{"compound": "B solute at the CSL-matched Rh(111)‖Ti(0001) interface", "system": "one solute atom per 1.00 nm², with Ti strained 1.6% and 1.6% to fit a 16:13 surface-cell match at 13.9° rotation", "method": "DFT-r2SCAN", "remark": "not checked against measurements; an idealized interface, with no sites tried inside the Ti; a lower structure may exist", "E_seg at the most stable segregation site, relative to an interstitial site in bulk Rh (negative if bound) [eV]": -0.24}